Simulation summary

L12 Ni3Pt (Pm-3m) (+1.5% biaxial strain in the (001) plane) was studied in PET-OMat-S (machine-learned potential), where its E_strained − E_unstrained equals 4.079 meV per atom and its average in-plane stress (tensile positive) equals 3.479 GPa.
Within PET-OMat-S (machine-learned potential), Ni4SiGe3 (Pm, #6) (applied [001]–[010] shear of +2.4%) is found to have an E_strained − E_unstrained of 1.708 meV per atom and a shear stress component of 1.726 GPa.
Within PET-MAD-S 1.6 (machine-learned potential), AlTaO4 (Pbcn, #60) ((010) plane strained biaxially by +1%, remaining dimensions unchanged) is found to have an E_strained − E_unstrained of 3.573 meV per atom and an average in-plane stress (tensile positive) of 5.608 GPa.
YNiC2 (Amm2, #38) ((001) biaxial strain, ε = -1%) was studied in PET-OMAD-S (machine-learned potential), where its E_strained − E_unstrained equals 1.981 meV per atom and its average in-plane stress (tensile positive) equals -2.800 GPa.
Within PBE+D3(BJ), Al4TeSe2S (P3m1, #156) (applied [1-100]–[0001] shear of +0.75%) is found to have an E_strained − E_unstrained of 0.058 meV per atom and a shear stress component of 0.073 GPa.
GeSi5 (C2/m, #12) (-2% uniaxial strain parallel to [010]) was studied in GGA-PBEsol, where its E_strained − E_unstrained equals 4.056 meV per atom and its uniaxial normal stress (compression negative) equals -3.194 GPa.
Within GGA-PBEsol, tetragonal BaTiO3 (P4mm, #99) ((110) biaxial strain, ε = -1%) is found to have an E_strained − E_unstrained of 2.625 meV per atom and an average in-plane stress (tensile positive) of -3.002 GPa.
β-quartz SiO2 ((10-10) biaxial strain, ε = +1%) was studied in r²SCAN, where its E_strained − E_unstrained equals 1.755 meV per atom and its average in-plane stress (tensile positive) equals 2.230 GPa.
FePtNi6 (P4/mmm, #123) ((110) biaxial strain, ε = -0.5%) was studied in SevenNet-l3i5 (machine-learned potential), where its E_strained − E_unstrained equals 0.651 meV per atom and its average in-plane stress (tensile positive) equals -1.827 GPa.
Within MACE-MPA-0 (machine-learned potential), Pd3NiGe2Si2 (Pm) (-1% biaxial strain in the (001) plane) is found to have an E_strained − E_unstrained of 1.655 meV per atom and an average in-plane stress (tensile positive) of -1.804 GPa.
IrPt7Si8 (Pm, #6) ((100) plane strained biaxially by +3%, remaining dimensions unchanged) was studied in MACE-MPA-0 (machine-learned potential), where its E_strained − E_unstrained equals 33.81 meV per atom and its average in-plane stress (tensile positive) equals 10.77 GPa.
Within r²SCAN, Ba3Ti2SnO9 (Cmm2, #35) (+1.2% uniaxial strain parallel to [010]) is found to have an E_strained − E_unstrained of 1.586 meV per atom and a uniaxial normal stress (compression negative) of 3.223 GPa.